Computed values

Within r2SCAN+rVV10, a free-standing (110) film of 6 cation layers cut from tetragonal (P42/nmc) Hf0.5Zr0.5O2 (indexed on a 3.6 × 3.6 × 5.2 Å cell, Hf and Zr in alternate planes, at -3% biaxial strain, bare) (remark: this method missed its lab check; it may have no barrier to the lower form; only metastable) is found to have a surface relaxation of the metal-layer spacing d_1,2 compared with the bulk crystal (first layer outermost, mean of both surfaces) of 3.1 %, a surface relaxation of the metal-layer spacing d_2,3 compared with the bulk crystal (first layer outermost, mean of both surfaces) of 1.1 % and a surface relaxation of the metal-layer spacing d_3,4 compared with the bulk crystal (first layer outermost, mean of both surfaces) of 0.5 %.